Calculations on thermal atomic layer deposition of Ru on Ru(10$\bar{1}$1) from Ru(dmbd)(CO)$_{3}$ and HCOOH, with the metal precursor dosed first (doses: 10 Pa for 2 s then 100 Pa for 10 s, with 5 s purges, dmbd: 2,3-dimethylbutadiene) with a mean-field microkinetic model on r2SCAN+rVV10//rev-vdW-DF2 (worse than guessing on published processes) (remark: this model missed its lab check; the precursor already loosens a ligand as it lands; the model has no sink for the precursor's carbon, so any that stays limits growth; no growth of Ru, with solid C favoured; that may be false, as this functional puts deposition too far uphill) yield a net growth per cycle (GPC) of Ru at 100 °C of 0.00 atoms/nm² and a net growth per cycle (GPC) of Ru at 200 °C of 0.00 atoms/nm².